{"formula": "Sn(IO3)4", "sg": "P-1", "xc": "r2SCAN+rVV10", "remark": "without LO-TO splitting", "highest-frequency Γ mode without LO–TO splitting [1/cm]": 856}